First-principles data

With r²SCAN, we obtain for PbO2 [I41/amd] (+3% biaxial strain in the (100) plane) an energy relative to the unstrained cell of 16.36 meV/atom and a mean in-plane stress, positive in tension of 5.070 GPa.
With PET-OMAD-S (machine-learned potential), we obtain for an ultrathin sheet of ordered In0.75Ga0.25Te (uniaxial Δa/a0 = +1.5%, with a the shortest lattice vector) an energy relative to the unstrained cell of 1.079 meV/atom and a uniaxial stress, positive in tension of 0.583 N/m.